First-principles data

orthorhombic Pd3Te2 in Cmcm, Cd_Pd (9-fold site), 5.56% Cd substitution by r²SCAN → unit-cell parameter a 3.941 Å, b-axis lattice constant 12.83 Å, c-axis lattice parameter 7.983 Å, mean distance between the dopant and its 9 nearest neighbours 2.962 Å, relative variation of the volume per atom 1.768 %
monoclinic La4Ir3RhAu2 in Cm by MACE-MPA-0 (machine-learned potential) → VRH shear modulus G 26.01 GPa, Hill Young's modulus E_H 71.02 GPa, ω_max(Γ) of the simulation cell 130.1 cm^-1, mixing enthalpy with respect to Cmmm La2Rh2Au and Cmmm La2Ir2Au 0.248 meV per atom, Hill-averaged Poisson ratio 0.365, longitudinal wave velocity of the polycrystalline aggregate 3.280 km/s
α-RuP4 in P2_1/c, (010) surface, 9.3 Å thick film by EV93 → conduction band minimum below the vacuum level 4.4 eV
tetragonal MgCdHg2S4 in I-42m by r2SCAN0 → atomic volume 25 Å³ per atom
Ta2Fe3Co, (10-10) film, about 12 Å thick (on the ordered crystal's own axes), with Mn for the outermost Fe by HSE06 (remark: doubtful: the cells may be in different spin or electronic states, so their differences needn't come from the stated change) → net magnetization 1.5 μB/atom
Li3VS3Se in R3m by LDA → atomic volume 25 Å³ per atom
orthorhombic Cd2ZnSeTe2 in Cmc2_1, (010) surface, 7.6 Å thick film by HSE06 → computed lowest direct bandgap 2.264 eV
hexagonal PtAu3 in P-6m2, Co_Pt, 1 out of 9 by HISS (remark: doubtful: the run may have ended in a false, metastable or unconverged electronic or spin state) → electron spin polarization in an energy window around E_F -4.99 %, net spin magnetization integrated over the cell 3.691 μB, largest atomic spin magnetic moment 2.361 μB
orthorhombic Ga6As5Sb in Pmm2, neutral Ga_i, supercell size: 24 atoms, reference: pure elements by rMS-RPBEl (remark: doubtful: it includes the strain energy of another functional's geometry) → defect formation enthalpy ΔH_f 2.4 eV
cubic LuAlH6 in Fm-3m by r2SCAN+D4 (remark: doubtful: it includes the strain energy of another functional's geometry) → ΔE_f -0.2 eV/atom
cubic CrAl7 in Fm-3m, neutral Al_Cr, 32-atom cell, Al-rich growth conditions by rev-vdW-DF2 (remark: doubtful: it includes the strain energy of another functional's geometry) → defect formation enthalpy ΔH_f -0.1 eV
tetragonal Hf3TaRu4 in P4/mmm, neutral V_Ru (14-fold site), supercell size: 32 atoms, reference: pure elements by PBEsol → defect formation enthalpy ΔH_f 2.0 eV
tetragonal CaAu2GaAl in P4/nmm, (100) surface, 6.5 Å thick film by HSE06 (remark: doubtful) → D(E) averaged from about 0.2 eV below to about 0.2 eV above E_F 0.323 states/eV per atom
hexagonal PdCu2Sn2 in P-6m2, (11-20) surface, 8.8 Å thick film by PBEsol → specific surface energy 0.8 J/m^2
Mo2Rh5Co in Amm2, neutral N interstitial, 32-atom cell by PBEsol → D(E) averaged from about 0.4 eV below to about 0.4 eV above E_F 0.858 states/eV per atom, electron spin polarization in an energy window around E_F 1.02 %, largest atomic spin magnetic moment 0.744 μB
rhombohedral Sc4Al3N7 in R3m by DSH → computed widest band gap in the vicinity of the Fermi level 1.661 eV, computed energy gap between occupied and unoccupied states 1.661 eV
orthorhombic Y2FeIr4P3 in C222, Au_Ir (site 2 of 3), 1 out of 12 by HSE06 → D(E) averaged from about 0.4 eV below to about 0.4 eV above E_F 0.241 states/eV per atom, electron spin polarization in an energy window around E_F 0.02 %, net spin magnetization integrated over the cell 8.488 μB, largest atomic spin magnetic moment 3.155 μB
orthorhombic KHgC2N2I in Cmcm, neutral V_I, supercell size: 28 atoms, reference: pure elements by HSE06 (remark: doubtful: it includes the strain energy of another functional's geometry) → defect formation enthalpy ΔH_f 3.0 eV
cubic Ba2UMnS6 in Fm-3m by PBEsol → ΔE_f -1.5 eV/atom
hexagonal SrRh6As4 in P-6m2, Ge_As (9-fold site), 1 out of 12 by r²SCAN → ΔE_sub -0.3 eV
monoclinic Hf2Zr2Co2In5 in P2/m, neutral V_Zr, supercell size: 33 atoms, reference: pure elements by r2SCAN+rVV10 → defect formation enthalpy ΔH_f 2.8 eV
MgRh2BiO6 in R3 by LDA (remark: doubtful: the average over energy may be far from the value at the Fermi level itself, and can even change the other way) → D(E) averaged from about 0.4 eV below to about 0.4 eV above E_F 0.309 states/eV per atom
SrEuAu2Zn4Ge2 in Amm2 by PBEsol → mixing enthalpy with respect to I4mm EuAuZn2Ge and I4mm SrAuZn2Ge 0.794 meV per atom, Hill-averaged Poisson ratio 0.301, longitudinal wave velocity of the polycrystalline aggregate 3.797 km/s, transverse acoustic velocity v_T in polycrystalline form 2.027 km/s, Debye characteristic temperature from elastic data 250.0 K
orthorhombic Fe2CoNi3 in Cmmm, neutral V_Co, supercell size: 36 atoms, reference: pure elements by r²SCAN → defect formation enthalpy ΔH_f 1.8 eV
cubic AuAgSb in F-43m, neutral V_Sb, supercell size: 24 atoms, reference: pure elements by r2SCAN+SOC → defect formation enthalpy ΔH_f 1.7 eV
cubic LiMoOsAl in F-43m, (110) surface, 10.6 Å thick film by r2SCAN+SOC → work function 4.1 eV
orthorhombic Mg5S3TeSe in Imm2 by MS2 (remark: doubtful: it includes the strain energy of another functional's geometry) → ΔE_f -1.3 eV/atom
Hf8ZrTi3N4 in C2/m by PET-MAD-S 1.6 (machine-learned potential) → bulk elastic modulus 140 GPa
CoAl6Si2 in P31m, neutral Al-on-Si antisite, 27-atom cell, from the pure elements by r²SCAN → defect formation enthalpy ΔH_f 0.4 eV
tetragonal Sr2RuPt3Ge4 in P-4m2, neutral V_Pt (5-fold site), simulation box of 30 atoms by HSE06 → D(E) averaged from about 0.4 eV below to about 0.4 eV above E_F 0.314 states/eV per atom
monoclinic Ge5Si7 in Pm, P_Si (site 3 of 7), 1 out of 14 by HSE06 → computed widest band gap in the vicinity of the Fermi level 0.641 eV, computed energy gap between occupied and unoccupied states 0.000 eV
monoclinic Cu2ZnSiSe2Te2 in C2, Ge_Si, 1 out of 4 by r²SCAN → unit-cell parameter a 12.80 Å, b-axis lattice constant 5.777 Å, c-axis lattice parameter 5.754 Å, mean distance between the dopant and its 4 nearest neighbours 2.522 Å, relative variation of the volume per atom 0.670 %